First-principles data

Hf2NbVN2 (Pm) by r2SCAN -> mean distance between the niobium site and the 3 closest atoms 2.182 Å
Nb2Ru2CN (Pm) by r2SCAN -> mean distance between the niobium site and the 3 closest atoms 2.140 Å